Computed values

formula, space group, method, mean altermagnetic spin-splitting energy calculated with the HSE06 hybrid functional [eV]
LiFeF₄, No. 14, a test of r²SCAN+U's magnetic order (no splitting calculated), 0.000